InAl3As4 (space group P-43m), interstitial Ru, an ordered alloy by HSE06 -> dNN(Ru–Al) at q = +2 2.59 Å, dNN(Ru–Al) at q = +1 2.55 Å, dNN(Ru–Al) at q = 0 2.51 Å, dNN(Ru–Al) at q = -2 2.44 Å